Computed values

Task: estimate the r²SCAN+rVV10 result for dichlorobis(cyclopentadienyl)hafnium adsorbed on a full inhibitor layer of butanethiol (bound by BuSH → C4H9* + S* + ½ H2; 2.7 per nm²), less one molecule per cell, on bare W(110) (1.48 nm² cell) (remark: the inhibitors move aside, over an unknown barrier).
Answer: shortest adsorbate–surface Cl–W distance (Cl of the adsorbate, W of the surface) 2.65 Å, vertical position of the precursor's Hf atom relative to the topmost non-hydrogen atom of the unperturbed layer, positive above -0.1 Å and net Bader charge of the adsorbed molecule -0.20 e